Computed values

Task: estimate the DD-PBE0 on HSE06 geometries result for the complex formed by a Sn vacancy and a Ta-for-Sn substitution in rutile SnO₂ (charge -2, spin 1/2, about C1 symmetry, nucleus: Sn with 6 O at 1.97 to 2.10 Å, 5.07 Å from the atom with the most spin) (remark: the isotropic part lacks core polarization).
Answer: ¹¹⁹Sn isotropic hyperfine parameter 13.5 MHz and A_dip(¹¹⁹Sn) (A∥ = A_iso + 2A_dip) -0.96 MHz